Calculated properties

With r2SCAN+rVV10, we obtain for H-covered cubic TaN(100) at a coverage of 1.3 H atoms/nm², starting from the clean surface (periodic surface cell, 0.77 nm² in area) (remark: the starting surface has a lower form) a mean Bader charge (added H bonded to 1 Ta) of -0.49 e and a mean H-Ta bond length (added H bonded to 1 Ta) of 1.795 Å.
Calculations on initially bare α-Al2O3(1-102), after replacing 6.6 O per nm² by S (periodic surface cell, 1.22 nm² in area) with r2SCAN+rVV10 (remark: a rebuilt layer, which a real surface needn't reach) yield a mean Bader charge (added S bonded to 3 Al) of -1.57 e and a mean S-Al bond length (added S bonded to 3 Al) of 2.341 Å.
Calculations on initially bare Al(100), after adsorbing 0.8 I per nm² (1.27 nm² cell) with r2SCAN+rVV10 yield a mean Bader charge (added I bonded to 2 Al) of -0.73 e and a mean I-Al bond length (added I bonded to 2 Al) of 2.804 Å.
With r2SCAN+rVV10, we obtain for initially bare rutile GeO2(110), after adsorbing 1.9 HBr per nm² (1.07 nm² cell) (remark: sensitive to the slab's thickness) a mean Bader charge (added Br bonded to 1 Ge) of -0.50 e and a mean Br-Ge bond length (added Br bonded to 1 Ge) of 2.409 Å.
With r2SCAN+rVV10, we obtain for Br/Ir(100) with 10.2 Br atoms nm⁻² adsorbed on the originally clean surface (periodic surface cell, 1.18 nm² in area) a mean Bader charge (added Br bonded to 1 Ir) of -0.23 e and a mean Br-Ir bond length (added Br bonded to 1 Ir) of 2.409 Å.
With r2SCAN+rVV10, we obtain for reconstructed SrO-terminated tetragonal SrTiO₃(001) after hydroxylation, with bridging OH on two Sr and lattice OH, carrying 6.6 adsorbed HCl per nm² (periodic surface cell, 1.21 nm² in area) (remark: a rebuilt layer, which a real surface needn't reach) a mean Bader charge (added Cl bonded to 1 Sr) of -0.80 e and a mean Cl-Sr bond length (added Cl bonded to 1 Sr) of 2.827 Å.
Calculations on initially bare AlN(10-10), after adsorbing 8.6 F per nm² (0.93 nm² cell) with r2SCAN+rVV10 (remark: a rebuilt layer, which a real surface needn't reach) yield a mean Bader charge (added F bonded to 1 Al) of -0.88 e and a mean F-Al bond length (added F bonded to 1 Al) of 1.643 Å.
Calculations on initially bare α-MoO3(010), after replacing 0.8 O per nm² by S (periodic surface cell, 1.29 nm² in area) with r2SCAN+rVV10 (remark: the slab may be too thin) yield a mean Bader charge (added S bonded to 1 Mo) of -0.36 e and a mean S-Mo bond length (added S bonded to 1 Mo) of 2.099 Å.